r²SCAN predicts that BaSrCu2S2F2 (P4mm) has an electronic permittivity of 5.01, an ionic permittivity of 8.00, a refractive index of 2.24, a birefringence of 0.345, a reflectance below the gap of 0.146 and an electronic polarisability of 19.5 Å³ per formula unit.
r²SCAN gives tetragonal N2SnSr (I-42d) an electronic permittivity of 5.85, an ionic permittivity of 9.07, a refractive index of 2.42, a birefringence of 0.059, a reflectance below the gap of 0.172 and an electronic polarisability of 10.0 Å³ per formula unit.